{"formula": "chalcopyrite SnCdP₂", "sg": "I4̄2d", "case": "As_Sn, 1/8 substitution", "xc": "DFT-r2SCAN", "lattice parameter a [Å]": 5.931, "cell parameter along the c axis [Å]": 11.53, "average bond length at the dopant site (4 nearest neighbors) [Å]": 2.433, "relative variation of the volume per atom [%]": -0.668}
{"formula": "monoclinic GaIn₃S₄Te₂", "sg": "Cm", "xc": "AM05", "electronic DOS in a window of about ±0.4 eV centered on the Fermi energy [states/eV per atom]": 0.097}
{"formula": "triclinic ordered GaP₀.₅Sb₀.₅", "sg": "P1", "xc": "DFT-r2SCAN", "lattice parameter a [Å]": 4.094, "b-axis length [Å]": 7.103, "cell parameter along the c axis [Å]": 10.80}
{"formula": "Sr3V2O8", "sg": "R-3m", "case": "Zn substituting for V, 1 in 4", "xc": "r2SCAN+rVV10", "total spin moment per cell [μ_B]": 3, "largest atomic spin magnetic moment [μ_B]": 0.651}
{"formula": "monoclinic Ti₂ZrHfO₈", "sg": "P2", "xc": "DFT-r2SCAN", "cell volume per atom [Å³ per atom]": 10.5}
{"formula": "tetragonal Ga₃MgBa", "sg": "I4̄m2", "case": "(100) facet, slab thickness = 9.0 Å", "xc": "DFT-HSE06", "electronic DOS in a window of about ±0.2 eV centered on the Fermi energy [states/eV per atom]": 0.376}
{"formula": "VHfS₂Te₂", "case": "free-standing 2D crystal", "xc": "rVV10", "magnetic moment [μB/atom]": 0.22}
{"formula": "SnAuSc", "case": "(101̄0) slab, ca. 8 Å thick, in the ordered crystal's own setting", "xc": "mBEEF", "electronic DOS in a window of about ±0.2 eV centered on the Fermi energy [states/eV per atom]": 0.600}